Computed values

## a-InZnO (In:Zn = 1:5), hydroxyl's O at interstitial H (charge -1; with two electrons trapped on metals)
r2SCAN ΔSCF results
remark: a learned potential made the glass; most sites may ionize in a larger cell; some sites include a lasting rearrangement of the glass; most sites are probably less stable than at charge +1
1σ scatter in ΔEB(O 1s) over 8 sites: 0.45 eV

## amorphous mixed oxide of indium, gallium and zinc in the atomic proportions 2:3:1, O atom (of those within 4 Å) whose 1s level changes most at an O vacancy (charge +2)
LAK ΔSCF on r2SCAN geometries results
remark: not checked against measurements; a learned potential made the glass; some sites include a lasting rearrangement of the glass
1σ scatter in ΔEB(O 1s) over 7 sites: 0.39 eV

## a-GaZnO (Ga:Zn = 1:5), hydroxyl's O at interstitial H (charge -1; with two electrons trapped on metals)
HSE06 ΔSCF on r2SCAN geometries results
remark: a learned potential made the glass; some sites may ionize in a larger cell; most sites include a lasting rearrangement of the glass; most sites are probably less stable than at charge +1
1σ scatter in ΔEB(O 1s) over 8 sites: 0.55 eV

## amorphous mixed oxide of indium, gallium and zinc in the atomic proportions 4:1:1, O atom (of those within 4 Å) whose 1s level changes most at an O vacancy holding one H (charge -1; with two electrons trapped on metals)
LAK ΔSCF on r2SCAN geometries results
remark: not checked against measurements; a learned potential made the glass; most sites may ionize in a larger cell; some sites aren't minima in HSE06; some sites include a lasting rearrangement of the glass; most sites are probably less stable than at charge +1
1σ scatter in ΔEB(O 1s) over 10 sites: 0.32 eV

## amorphous In-Ga-Zn oxide (In:Ga:Zn = 2:1:1), O atom (of those within 4 Å) whose 1s level changes most at an O vacancy holding one H (charge -1; with two electrons trapped on metals)
HSE06 ΔSCF on r2SCAN geometries results
remark: not checked against measurements; a learned potential made the glass; most sites may ionize in a larger cell; some sites aren't minima in HSE06; some sites include a lasting rearrangement of the glass; most sites are probably less stable than at charge +1
1σ scatter in ΔEB(O 1s) over 17 sites: 0.51 eV

## a-InGaO (In:Ga = 1:1), hydroxyl's O at interstitial H (charge +1)
r2SCAN ΔSCF results
remark: a learned potential made the glass; some sites include a lasting rearrangement of the glass
1σ scatter in ΔEB(O 1s) over 16 sites: 0.39 eV

## a-InZnO (In:Zn = 1:3), O atom (of those within 4 Å) whose 1s level changes most at interstitial H (charge -1)
HSE06 ΔSCF on r2SCAN geometries results
remark: not checked against measurements; a learned potential made the glass; some sites include a lasting rearrangement of the glass; most sites probably have a lower form
1σ scatter in ΔEB(O 1s) over 16 sites: 0.41 eV

## a-GaZnO (Ga:Zn = 1:1), O atom (of those within 4 Å) whose 1s level changes most at an O vacancy holding one H (charge +1)
LAK ΔSCF on r2SCAN geometries results
remark: not checked against measurements; a learned potential made the glass; some sites include a lasting rearrangement of the glass
1σ scatter in ΔEB(O 1s) over 6 sites: 0.25 eV

## amorphous mixed oxide of indium, gallium and zinc in the atomic proportions 1:3:2, O atom (of those within 4 Å) whose 1s level changes most at an O vacancy holding one H (charge +1)
LAK ΔSCF on r2SCAN geometries results
remark: not checked against measurements; a learned potential made the glass
1σ scatter in ΔEB(O 1s) over 17 sites: 0.46 eV

## amorphous mixed oxide of indium, gallium and zinc in the atomic proportions 5:1:3, hydroxyl's O at interstitial H (charge +1)
HSE06 ΔSCF on r2SCAN geometries results
remark: a learned potential made the glass; some sites aren't minima in HSE06; some sites include a lasting rearrangement of the glass
1σ scatter in ΔEB(O 1s) over 16 sites: 0.42 eV

## amorphous mixed oxide of indium, gallium and zinc in the atomic proportions 3:2:1, O atom (of those within 4 Å) whose 1s level changes most at an O vacancy holding one H (charge -1; with two electrons trapped on metals)
r2SCAN ΔSCF results
remark: not checked against measurements; a learned potential made the glass; most sites may ionize in a larger cell; some sites include a lasting rearrangement of the glass; most sites are probably less stable than at charge +1
1σ scatter in ΔEB(O 1s) over 6 sites: 0.35 eV

## amorphous InGaZnO4, hydroxyl's O at an O vacancy holding two H (charge +2)
HSE06 ΔSCF on r2SCAN geometries results
remark: a learned potential made the glass; some sites aren't minima in HSE06; some sites include a lasting rearrangement of the glass
1σ scatter in ΔEB(O 1s) over 15 sites: 0.48 eV

## amorphous mixed oxide of indium, gallium and zinc in the atomic proportions 1:2:1, O atom (of those within 4 Å) whose 1s level changes most at an O vacancy holding one H (charge -1; with two electrons trapped on metals)
HSE06 ΔSCF on r2SCAN geometries results
remark: not checked against measurements; a learned potential made the glass; some sites may ionize in a larger cell; some sites aren't minima in HSE06; some sites include a lasting rearrangement of the glass; most sites are probably less stable than at charge +1
1σ scatter in ΔEB(O 1s) over 12 sites: 0.39 eV

## amorphous Ga-Zn oxide (Ga:Zn = 1:2), hydroxyl's O at interstitial H (charge -1; with two electrons trapped on metals)
r2SCAN ΔSCF results
remark: a learned potential made the glass; some sites may ionize in a larger cell; some sites include a lasting rearrangement of the glass; most sites are probably less stable than at charge +1
1σ scatter in ΔEB(O 1s) over 8 sites: 0.60 eV

## a-GaZnO (Ga:Zn = 5:1), O atom (of those within 4 Å) whose 1s level changes most at an O vacancy holding one H (charge -1; with two electrons trapped on metals)
HSE06 ΔSCF on r2SCAN geometries results
remark: not checked against measurements; a learned potential made the glass; most sites are probably less stable than at charge +1
1σ scatter in ΔEB(O 1s) over 6 sites: 0.57 eV

## a-InGaO (In:Ga = 3:1), O atom (of those within 4 Å) whose 1s level changes most at an O vacancy holding one H (charge -1; with two electrons trapped on metals)
HSE06 ΔSCF on r2SCAN geometries results
remark: not checked against measurements; a learned potential made the glass; most sites may ionize in a larger cell; some sites include a lasting rearrangement of the glass; most sites are probably less stable than at charge +1
1σ scatter in ΔEB(O 1s) over 9 sites: 0.44 eV

## a-InGaO (In:Ga = 2:1), O atom (of those within 4 Å) whose 1s level changes most at an O vacancy holding one H (charge +1)
HSE06 ΔSCF on r2SCAN geometries results
remark: not checked against measurements; a learned potential made the glass; some sites include a lasting rearrangement of the glass
1σ scatter in ΔEB(O 1s) over 5 sites: 0.45 eV

## a-GaZnO (Ga:Zn = 2:1), hydroxyl's O at interstitial H (charge +1)
HSE06 ΔSCF on r2SCAN geometries results
remark: a learned potential made the glass; some sites include a lasting rearrangement of the glass
1σ scatter in ΔEB(O 1s) over 6 sites: 0.35 eV